DFT results

* V6O13 in Cm: r2SCAN+U spin polarisation of current 100 %